Crystal	Space group	System	Functional	γ_surf [J/m^2]
Co2GeAs	P21/c	(210) surface, no spin	PBEsol	1.71
triclinic Bi2AlSe2BrCl4	P-1	(001) facet	r2SCAN+rVV10	0.24
orthorhombic lanthanum magnesium silicide La3Mg4Si4	Immm	(013) facet	r²SCAN	1.03
monoclinic LuYO2(O2)	Cm	(001) facet	r2SCAN+rVV10	1.32
tetragonal copper zinc aluminum sulfide CuZn2AlS4	I-4	(110) facet	r²SCAN	0.78
trigonal barium platinum zinc arsenide Ba3Pt2Zn2As4	P-3m1	(0001) facet	r²SCAN	0.56
trigonal Mg7Tl2 intermetallic	P-31m	(10-10) facet	r²SCAN	0.61
HgInPSe	R3m	(10-11) surface	r2SCAN+rVV10	0.67